{"formula": "BaIn₂Te₂Se₂", "sg": "Cccm, no. 66", "case": "at 600 K", "xc": "r2SCAN+rVV10", "κL ∥ a (within one 100 nm grain) [W/mK]": 0.84, "grain-interior phonon thermal conductivity parallel to b at 100 nm grain size [W/mK]": 0.52, "κL ∥ c (within one 100 nm grain) [W/mK]": 0.44}
{"formula": "Ag₂CdGeTe₄", "sg": "I-4, no. 82", "case": "at 300 K", "xc": "r2SCAN+rVV10", "κL ∥ a (within one 100 nm grain) [W/mK]": 0.62, "grain-interior phonon thermal conductivity parallel to b at 100 nm grain size [W/mK]": 0.62, "κL ∥ c (within one 100 nm grain) [W/mK]": 0.56}
{"formula": "anduoite (RuAs₂)", "case": "at 300 K", "xc": "r2SCAN", "κL ∥ a (within one 100 nm grain) [W/mK]": 19, "grain-interior phonon thermal conductivity parallel to b at 100 nm grain size [W/mK]": 20, "κL ∥ c (within one 100 nm grain) [W/mK]": 22}
{"formula": "ordered ZnSnSb₁.₅P₀.₅", "sg": "C2, no. 5", "case": "at 600 K", "xc": "r2SCAN+rVV10", "κL ∥ a (within one 100 nm grain) [W/mK]": 2.4, "grain-interior phonon thermal conductivity parallel to b at 100 nm grain size [W/mK]": 2.8, "κL ∥ c (within one 100 nm grain) [W/mK]": 2.7}
{"formula": "CaMg₅P₄", "sg": "P-3m1, no. 164", "case": "at 300 K", "xc": "r2SCAN", "κL ∥ a (within one 100 nm grain) [W/mK]": 2.5, "grain-interior phonon thermal conductivity parallel to b at 100 nm grain size [W/mK]": 2.5, "κL ∥ c (within one 100 nm grain) [W/mK]": 2.1}
{"formula": "Ho2HgO4", "sg": "C2/m", "case": "at 600 K", "xc": "r2SCAN", "κL ∥ a (within one 100 nm grain) [W/mK]": 2.3, "grain-interior phonon thermal conductivity parallel to b at 100 nm grain size [W/mK]": 1.9, "κL ∥ c (within one 100 nm grain) [W/mK]": 2.1}
{"formula": "alpha-P3N5", "sg": "C2/c", "case": "at 600 K", "xc": "r2SCAN", "κL ∥ a (within one 100 nm grain) [W/mK]": 5.9, "grain-interior phonon thermal conductivity parallel to b at 100 nm grain size [W/mK]": 3.6, "κL ∥ c (within one 100 nm grain) [W/mK]": 5.0}
{"formula": "RbDy₂Cl₇", "sg": "Pnma, no. 62", "case": "at 300 K", "xc": "r2SCAN+rVV10", "κL ∥ a (within one 100 nm grain) [W/mK]": 0.26, "grain-interior phonon thermal conductivity parallel to b at 100 nm grain size [W/mK]": 0.93, "κL ∥ c (within one 100 nm grain) [W/mK]": 0.65}
{"formula": "Ba₂CaC₆O₆N₆", "sg": "R-3, no. 148", "case": "at 300 K", "xc": "r2SCAN", "κL ∥ a (within one 100 nm grain) [W/mK]": 2.2, "grain-interior phonon thermal conductivity parallel to b at 100 nm grain size [W/mK]": 2.2, "κL ∥ c (within one 100 nm grain) [W/mK]": 1.5}
{"formula": "ZnSnAs2", "sg": "P-4m2", "case": "at 600 K", "xc": "r2SCAN+rVV10", "κL ∥ a (within one 100 nm grain) [W/mK]": 5.2, "grain-interior phonon thermal conductivity parallel to b at 100 nm grain size [W/mK]": 5.2, "κL ∥ c (within one 100 nm grain) [W/mK]": 4.1}
{"formula": "BaMnP₂S₈", "sg": "P-3, no. 147", "case": "at 600 K", "xc": "r2SCAN", "κL ∥ a (within one 100 nm grain) [W/mK]": 0.85, "grain-interior phonon thermal conductivity parallel to b at 100 nm grain size [W/mK]": 0.85, "κL ∥ c (within one 100 nm grain) [W/mK]": 0.52}
{"formula": "La2MnAgAs2O2", "sg": "P-4m2", "case": "at 300 K", "xc": "r2SCAN", "remark": "metallic, and in good metals electrons carry most of the heat; the lattice part leaves out scattering by electrons, so may be too high", "κL ∥ a (within one 100 nm grain) [W/mK]": 3.2, "grain-interior phonon thermal conductivity parallel to b at 100 nm grain size [W/mK]": 3.2, "κL ∥ c (within one 100 nm grain) [W/mK]": 0.69}
{"formula": "VO(AsO₄)", "sg": "P2₁/c, no. 14", "case": "at 600 K", "xc": "r2SCAN+rVV10", "κL ∥ a (within one 100 nm grain) [W/mK]": 4.2, "grain-interior phonon thermal conductivity parallel to b at 100 nm grain size [W/mK]": 1.2, "κL ∥ c (within one 100 nm grain) [W/mK]": 4.0}
{"formula": "Y₂CuZnAs₂O₂", "sg": "P-4m2, no. 115", "case": "at 300 K", "xc": "r2SCAN", "remark": "metallic, and in good metals electrons carry most of the heat; the lattice part leaves out scattering by electrons, so may be too high", "κL ∥ a (within one 100 nm grain) [W/mK]": 4.6, "grain-interior phonon thermal conductivity parallel to b at 100 nm grain size [W/mK]": 4.6, "κL ∥ c (within one 100 nm grain) [W/mK]": 0.71}
{"formula": "K₂SrNb₆Cl₁₈", "sg": "R-3, no. 148", "case": "at 300 K", "xc": "r2SCAN", "κL ∥ a (within one 100 nm grain) [W/mK]": 0.59, "grain-interior phonon thermal conductivity parallel to b at 100 nm grain size [W/mK]": 0.59, "κL ∥ c (within one 100 nm grain) [W/mK]": 0.55}
{"formula": "Ta₂Pd₃S₈", "sg": "Pbam, no. 55", "case": "at 600 K", "xc": "r2SCAN", "κL ∥ a (within one 100 nm grain) [W/mK]": 1.0, "grain-interior phonon thermal conductivity parallel to b at 100 nm grain size [W/mK]": 0.88, "κL ∥ c (within one 100 nm grain) [W/mK]": 12}
{"formula": "BaSrMnS₃", "sg": "Pnma, no. 62", "case": "at 600 K", "xc": "r2SCAN+rVV10", "κL ∥ a (within one 100 nm grain) [W/mK]": 0.66, "grain-interior phonon thermal conductivity parallel to b at 100 nm grain size [W/mK]": 1.2, "κL ∥ c (within one 100 nm grain) [W/mK]": 0.67}
{"formula": "Bi₂MnSe₄", "sg": "C2/m, no. 12", "case": "at 300 K", "xc": "r2SCAN+rVV10", "κL ∥ a (within one 100 nm grain) [W/mK]": 0.78, "grain-interior phonon thermal conductivity parallel to b at 100 nm grain size [W/mK]": 1.4, "κL ∥ c (within one 100 nm grain) [W/mK]": 0.48}
{"formula": "SmF3", "sg": "Pnma", "case": "at 300 K", "xc": "r2SCAN", "κL ∥ a (within one 100 nm grain) [W/mK]": 3.7, "grain-interior phonon thermal conductivity parallel to b at 100 nm grain size [W/mK]": 3.6, "κL ∥ c (within one 100 nm grain) [W/mK]": 3.0}
{"formula": "Gd2Hf2O5S2", "sg": "I4/mmm", "case": "at 300 K", "xc": "r2SCAN", "κL ∥ a (within one 100 nm grain) [W/mK]": 5.5, "grain-interior phonon thermal conductivity parallel to b at 100 nm grain size [W/mK]": 5.5, "κL ∥ c (within one 100 nm grain) [W/mK]": 1.9}
{"formula": "ordered Ba₀.₅Sr₀.₅Te₀.₅Se₀.₅", "sg": "R3m, no. 160", "case": "at 600 K", "xc": "r2SCAN+rVV10", "κL ∥ a (within one 100 nm grain) [W/mK]": 1.9, "grain-interior phonon thermal conductivity parallel to b at 100 nm grain size [W/mK]": 1.9, "κL ∥ c (within one 100 nm grain) [W/mK]": 2.0}
{"formula": "NiGa₂S₄", "sg": "P-3m1, no. 164", "case": "at 600 K", "xc": "r2SCAN+rVV10", "κL ∥ a (within one 100 nm grain) [W/mK]": 7.6, "grain-interior phonon thermal conductivity parallel to b at 100 nm grain size [W/mK]": 7.6, "κL ∥ c (within one 100 nm grain) [W/mK]": 0.61}
{"formula": "AgGaGeSe₄", "sg": "I-4, no. 82", "case": "at 600 K", "xc": "r2SCAN+rVV10", "κL ∥ a (within one 100 nm grain) [W/mK]": 0.71, "grain-interior phonon thermal conductivity parallel to b at 100 nm grain size [W/mK]": 0.71, "κL ∥ c (within one 100 nm grain) [W/mK]": 0.80}
{"formula": "PrP₅", "sg": "P2₁/m, no. 11", "case": "at 300 K", "xc": "r2SCAN", "κL ∥ a (within one 100 nm grain) [W/mK]": 2.7, "grain-interior phonon thermal conductivity parallel to b at 100 nm grain size [W/mK]": 4.8, "κL ∥ c (within one 100 nm grain) [W/mK]": 3.6}
{"formula": "BiS₂", "sg": "C2/m, no. 12", "case": "at 300 K", "xc": "r2SCAN+rVV10", "κL ∥ a (within one 100 nm grain) [W/mK]": 1.3, "grain-interior phonon thermal conductivity parallel to b at 100 nm grain size [W/mK]": 3.2, "κL ∥ c (within one 100 nm grain) [W/mK]": 0.99}
{"formula": "AgCd₂GaO₄", "sg": "I-42m, no. 121", "case": "at 300 K", "xc": "r2SCAN", "κL ∥ a (within one 100 nm grain) [W/mK]": 1.2, "grain-interior phonon thermal conductivity parallel to b at 100 nm grain size [W/mK]": 1.2, "κL ∥ c (within one 100 nm grain) [W/mK]": 1.0}
{"formula": "KYGeS₄", "sg": "P2₁, no. 4", "case": "at 300 K", "xc": "r2SCAN+rVV10", "κL ∥ a (within one 100 nm grain) [W/mK]": 1.2, "grain-interior phonon thermal conductivity parallel to b at 100 nm grain size [W/mK]": 1.2, "κL ∥ c (within one 100 nm grain) [W/mK]": 0.57}
{"formula": "Sc2Te3", "sg": "C2/m", "case": "at 300 K", "xc": "r2SCAN+rVV10", "κL ∥ a (within one 100 nm grain) [W/mK]": 2.7, "grain-interior phonon thermal conductivity parallel to b at 100 nm grain size [W/mK]": 2.3, "κL ∥ c (within one 100 nm grain) [W/mK]": 2.0}
{"formula": "FeAs₃O₉", "sg": "Cc, no. 9", "case": "at 600 K", "xc": "r2SCAN+U", "κL ∥ a (within one 100 nm grain) [W/mK]": 1.4, "grain-interior phonon thermal conductivity parallel to b at 100 nm grain size [W/mK]": 1.3, "κL ∥ c (within one 100 nm grain) [W/mK]": 1.2}
{"formula": "Ga₂S₃", "sg": "Imm2, no. 44", "case": "at 300 K", "xc": "r2SCAN", "κL ∥ a (within one 100 nm grain) [W/mK]": 13, "grain-interior phonon thermal conductivity parallel to b at 100 nm grain size [W/mK]": 5.1, "κL ∥ c (within one 100 nm grain) [W/mK]": 4.4}
{"formula": "CuPdP2O7", "sg": "C2/c", "case": "at 600 K", "xc": "r2SCAN", "κL ∥ a (within one 100 nm grain) [W/mK]": 2.5, "grain-interior phonon thermal conductivity parallel to b at 100 nm grain size [W/mK]": 1.6, "κL ∥ c (within one 100 nm grain) [W/mK]": 2.1}
{"formula": "CaGeS₂", "sg": "Pmc2₁, no. 26", "case": "at 600 K", "xc": "r2SCAN", "κL ∥ a (within one 100 nm grain) [W/mK]": 1.6, "grain-interior phonon thermal conductivity parallel to b at 100 nm grain size [W/mK]": 1.3, "κL ∥ c (within one 100 nm grain) [W/mK]": 0.81}